r²SCAN+rVV10 gives the reaction MoCl5 → MoCl5* (between the inhibitors) at a full inhibitor layer of butanal (bound by butanal → C4H7O* + ½ H2; 3.8 per nm²) on clean Ru(0001) (cell footprint 1.57 nm²) (remark: not checked against measurements) a ΔE, separated reactants → adsorbed products of -2.28 eV.
HSE06 gives Fe incorporated on the Ga sublattice (FeGa) in InGaZnO₄ [P2/m] (Ga and Zn ordered in rows, charge 0, spin 5/2, about Cs symmetry, nucleus: O with 1 Ga at 1.88 Å, 1 Fe at 1.92 Å and 1 Zn at 1.99 Å, 1.92 Å from the atom with the most spin, mean of 2 alike) an isotropic hyperfine parameter a for ¹⁷O of -12.4 MHz, an A_dip(¹⁷O) (A∥ = A_iso + 2A_dip) of -2.14 MHz, a ¹⁷O CQ of 4.20 MHz, a η of 0.51, an atomic spin population (Voronoi partitioning) of 0.143 electrons and a spin-up minus spin-down s occupation in the atom's PAW sphere of 0.008 electrons.